DFT results

formula, symmetry, case, theory, result
Bi2Ir2O7, "Fd-3m, no. 227", +0.75% equibiaxial strain in (111), r²SCAN-L, volume 12.9 Å³/atom
CsK2InBr4, I4/mmm, -, HSE06 hybrid DFT, lattice constant a 6.901 Å; lattice constant c 13.70 Å; density 3.286 g/cm³; mean distance to the nearest neighbour 3.369 Å; shortest distance from K to its first shell of neighbours 3.425 Å; longest distance from K to its first shell of neighbours 3.454 Å